Computed values

Mo4Pt3Ir (Cmm2) by r2SCAN => density ρ 16.06 g/cm3, mean nearest-neighbor separation 2.724 Å, length of lattice vector a 5.473 Å, length of lattice vector b 8.918 Å, unit-cell edge length c 4.919 Å, mean Ir-site bond distance (CN = 12) 2.766 Å
scandium orthoarsenate (Cmmm) by PBEsol => harmonic average of the effective mass of holes over crystal directions 1.767 m0, Voigt–Reuss–Hill shear modulus 104.0 GPa, Hill-averaged Young's modulus 265.2 GPa, Poisson's ratio νH in the Hill approximation 0.275, polycrystalline P-wave velocity 8.387 km s⁻¹
Zr2TiPdSi4 (Pm) by LDA => calculated VBM–CBM gap 0.00 eV
NbV2Au3 (P4/mmm) by r2SCAN => formation energy 0.00 eV per atom
NiAs-type AlAs (P63/mmc), +2.4% biaxial strain in the (0001) plane, other dimensions held by PBEsol => DOS near EF (about ±0.2 eV) 0.200 states/eV per atom, average vF 6.960 10⁵ m/s, E(ε) − E(0) 11.57 meV per atom, average in-plane normal stress (+ tensile, − compressive) 4.263 GPa
Cs3VO4 (Imm2) by PET-OMat-S (machine-learned potential) (remark: without LO-TO splitting) => highest-frequency Γ mode without LO–TO splitting 790 cm⁻¹
HfMoSe2Te2 (P-6m2) by r²SCAN+rVV10 => formation energy -0.62 eV per atom
CuBiOTe (P4/nmm), -1.5% [100] uniaxial strain by HSE06 => E(ε) − E(0) 1.522 meV per atom, uniaxial stress (tension positive) -1.675 GPa